Computed values

Within HSE06+D3(BJ), an isolated sheet of orthorhombic NbNiTe₅ (space group Cmcm, No. 63) (1 layer thick) (remark: doubtful) is found to have an E_vac − EF of 4.95 eV. Within HSE06 hybrid DFT, a (110)-oriented monoclinic Pt₅Ge surface (space group C2/m, No. 12) (t_film = 13.4 Å) is found to have an E_vac − EF of 5.44 eV. Within r2SCAN+SOC, a (0001)-oriented trigonal Ir₂In₃ surface (space group P-3m1, No. 164) (t_film = 22.0 Å) is found to have an E_vac − EF of 4.38 eV. Within HSEsol, the (010) surface of SrAu2Sn2 (space group P21/m) (6.9 Å film) is found to have an E_vac − EF of 3.95 eV. The (11-20) surface of Rh3Co4 (space group R-3m) (3.9 Å film) was studied in GAM, where its E_vac − EF equals 4.27 eV. a (001)-oriented cubic CaPtSi surface (space group P2₁3, No. 198) (t_film = 6.3 Å) was studied in DFT (PBEsol), where its E_vac − EF equals 3.86 eV. The (001) surface of VP4 (space group C2/m) (4.9 Å film) was studied in r2SCAN meta-GGA, where its E_vac − EF equals 5.46 eV. Within DFT (PBEsol), a (100)-oriented tetragonal Y₂HfGa₂ surface (space group P4/mbm, No. 127) (t_film = 18.2 Å) is found to have an E_vac − EF of 3.19 eV. Within HSE06 hybrid DFT, a (100)-oriented tetragonal Ti₂NbAl₅ surface (space group I4/mmm, No. 139) (t_film = 3.9 Å) is found to have an E_vac − EF of 4.28 eV. a (010)-oriented orthorhombic Hf₃Mo₂Pd surface (space group Cmmm, No. 65) (t_film = 13.7 Å) was studied in TM, where its E_vac − EF equals 4.56 eV. Within optB86b-vdW, the (101) surface of Ca2Rh (space group I4/mcm) (11.5 Å film) is found to have an E_vac − EF of 3.08 eV. Within r2SCAN meta-GGA, a (001)-oriented cubic NaReF₆ surface (space group Fm-3m, No. 225) (t_film = 8.4 Å) is found to have an E_vac − EF of 6.28 eV. a (110)-oriented tetragonal MoRu₂Al surface (space group P4/mmm, No. 123) (t_film = 8.4 Å) was studied in vdW-DF3-opt1, where its E_vac − EF equals 4.97 eV. a (100)-oriented orthorhombic LaAu₃Al₃ surface (space group Pmmn, No. 59) (t_film = 8.8 Å) was studied in HSE06 hybrid DFT, where its E_vac − EF equals 4.03 eV. Within HSE12s, the (11-20) surface plane of rhombohedral chromium aluminum carbide (Cr₂AlC) (space group R-3m, No. 166) (t_film = 7.0 Å) (remark: doubtful) is found to have an E_vac − EF of 3.89 eV. The (010) surface of CuGe2As3 (space group Imm2) (5.9 Å film) was studied in r2SCAN+SOC, where its E_vac − EF equals 5.01 eV. a (100)-oriented tetragonal LaRuPdSi₂ surface (space group I-4m2, No. 119) (t_film = 12.3 Å) was studied in r2SCAN+SOC, where its E_vac − EF equals 4.05 eV. Within DFT (PBEsol), a (001) film of Ti2As (about 14 Å thick, with Nb for the outermost Ti) is found to have an E_vac − EF of 3.55 eV. Within HISS, a (11-20)-oriented rhombohedral YSc₂Pd₄Zn surface (space group R-3m, No. 166) (t_film = 6.8 Å) is found to have an E_vac − EF of 3.65 eV. A thin (100)-oriented layer of CaRuCuSi₂ (with a thickness of about 8 Å) was studied in BLYP, where its E_vac − EF equals 3.25 eV. a (10-10)-oriented hexagonal Ti₃In₃Al₂ surface (space group P-62m, No. 189) (t_film = 19.2 Å) was studied in AM05, where its E_vac − EF equals 3.52 eV. The (10-11) surface of Ta4Mo (space group R-3m) (11.5 Å film) was studied in HSE06 hybrid DFT, where its E_vac − EF equals 3.60 eV. A thin (001)-oriented layer of SrNi₄P₂ (~9 Å thick, indexed on the ordered crystal's axes, outermost Sr replaced by Ba) was studied in N12, where its E_vac − EF equals 2.81 eV. A thin (110)-oriented layer of NbCu₂ (around 10 Å thick, {100} surface in the parent cubic setting, substitutional Co on the outermost Cu sites) was studied in r2SCAN meta-GGA, where its E_vac − EF equals 4.39 eV. a (100)-oriented tetragonal BaAu₂SnSb surface (space group I-4m2, No. 119) (t_film = 4.7 Å) was studied in r2SCAN+D3(BJ)-ATM, where its E_vac − EF equals 3.52 eV. Within DFT (PBEsol), a (10-10) film of La3CoAl3Si2 (about 12 Å thick (on the ordered crystal's own axes), with Lu for the outermost La) is found to have an E_vac − EF of 3.55 eV. Within DFT (PBEsol), a (10-11)-oriented rhombohedral Pt₃Ag₂ surface (space group R-3m, No. 166) (t_film = 9.6 Å) is found to have an E_vac − EF of 5.15 eV. a (001)-oriented orthorhombic InAu₃Sn surface (space group Pmmn, No. 59) (t_film = 9.8 Å) was studied in r2SCAN meta-GGA, where its E_vac − EF equals 4.42 eV. Within DFT (PBEsol), a (001)-oriented triclinic Ta₂Mo₉ surface (space group P-1, No. 2) (t_film = 13.6 Å) is found to have an E_vac − EF of 3.84 eV. Within HSE06 hybrid DFT, a thin (10-11)-oriented layer of Co₅Te₆ (with a thickness of about 11 Å) is found to have an E_vac − EF of 4.74 eV. Within HSE12s, the (110) surface of FePd2Zn (space group P4/mmm) (7.8 Å film) is found to have an E_vac − EF of 4.41 eV. The (11-20) surface of Mn3Fe4 (space group R3m) (4.9 Å film) was studied in DFT (PBEsol) (remark: not the ground state; doubtful), where its E_vac − EF equals 4.13 eV.